Simulation summary

crystal	symmetry	system	theory	remark	result
reaction BH3(NH3)(g) → BH2(NH3)(g) + H(g)	-	-	ωB97M-V//ωB97X-D3(BJ)	not checked against measurements	bond dissociation energy at 0 K 4.37 eV
thermal ALD of Mo3Si on Si-terminated Mo3Si(110) from MoH2Cp2, then SiH2Cl2	-	doses: 10 Pa for 2 s then 100 Pa for 10 s, with 5 s purges	a mean-field microkinetic model on r2SCAN+rVV10//rev-vdW-DF2 (worse than guessing on published processes)	this model missed its lab check; growth from the precursor alone may be false; the model has no sink for the precursor's carbon, so any that stays limits growth; some by-products' volatility is assumed; no growth of Mo3Si, with solid C favoured; that may be false, as this functional puts deposition too far uphill	net Mo growth per cycle (300 °C) 0.00 atoms/nm²; net Si growth per cycle (300 °C) 0.00 atoms/nm²
unpassivated TiN(100) surface	-	reaction HfCl4 → HfCl3* + Cl* (dissociative adsorption), 1.16 nm² cell	r2SCAN+rVV10	not checked against measurements	adsorption energy before reaction (negative if bound) -3.68 eV
ethyl thiol on an unpassivated copper (111) surface	-	coverage 1.14 per nm², intact	vdW-DF2	the same calculation in r2SCAN+rVV10 missed its lab check	adsorption energy (negative if bound) -0.49 eV
the gas-phase ion-pair formation e⁻ + Bi(SiH3)3 → Bi(SiH3)2⁺ + SiH3⁻ + e⁻	-	-	CCSD(T)//ωB97X-D3(BJ)	not checked against measurements	thermochemical threshold energy at 0 K 8.28 eV
Mg cluster with 3 atoms on H-covered Si(111), at one H per top Si atom	-	lowest form found, unreacted with the surface	PBEsol	the same calculation in r2SCAN+rVV10 missed its lab check; a cluster reacted with the surface in this method; the heaped form may be barely stable, or a saddle	binding energy per atom against isolated adatoms (positive if bound) 0.33 eV; energy to detach one atom as an isolated adatom 0.69 eV; energy per atom relative to the bulk metal 1.26 eV; binding energy per atom against free atoms (positive if bound) 0.46 eV
HfZrO4	Pc	Y on Zr's site next to a vacancy of O, polar orthorhombic phase, Hf and Zr in alternate (001) planes, charge +1, on the O site with 2 Zr at 2.04 to 2.16 Å and 1 Hf at 2.13 Å	r2SCAN	-	Bader charge of O (one atom 3.7 Å from the defect's centre) -1.35 e; Bader charge of O (one atom 4.6 Å from the defect's centre) -1.34 e; Bader charge of O (one atom 4.8 Å from the defect's centre) -1.33 e; Bader charge of O (mean over 2 atoms 4.9 Å from the defect's centre) -1.33 e; Bader charge of Hf (one atom 5.4 Å from the defect's centre) 2.66 e
first intermediate in the aqueous cleavage of the Zn-O bond of Zn(OH)(H2O)2-OZn(OH)(H2O)2 (a cluster model of an oxide of In, Ga, Zn or Sn, such as IGZO or ITO) by H2PO4⁻	-	3 further explicit waters, etchant at 1 mol/L, a path on which the metal first binds the new group; at this point: with the bond whole and a new group other than water on the metal	ωB97M-V/SMD//B3LYP-D4	-	Zn-O Wiberg bond order (bond to the leaving group) 0.16; intrinsic atomic orbital charge on the central Zn 1.56 e; intrinsic atomic orbital charge on the leaving O -1.08 e